Simulation summary

At the HSE level, neutral interstitial As in Ga3AlN3As in Pm (32-atom cell, from the pure elements) (remark: doubtful: it includes the strain energy of another functional's geometry) shows a defect formation enthalpy ΔHf of 4.09 eV.
At the PET-OMat-S (machine-learned potential) level, a neutral W vacancy in WPt3 in Pmmn (32-atom cell, W-rich) shows a defect formation enthalpy ΔHf of 1.69 eV.
According to r2SCAN+rVV10, a neutral Fe vacancy (site 3 of 4) in Fe7Ni in R-3m (32-atom cell, Fe-rich) (remark: doubtful: it includes the strain energy of another functional's geometry) has a defect formation enthalpy ΔHf of 2.22 eV.
According to MACE-MPA-0 (machine-learned potential), a neutral O interstitial in BaYSe2F in P4/mmm (30-atom cell, from the pure elements) has a defect formation enthalpy ΔHf of -2.28 eV.